m-ZrO<sub>2</sub>, C–H complex (C<sub>O</sub>–H<sub>i</sub>) by DFT-r2SCAN (remark: C_O–H_i(+5) may not be converged) => metastable transition level above valence band (+6/+5) 0.79 eV, metastable transition level above valence band (+5/+4) 1.75 eV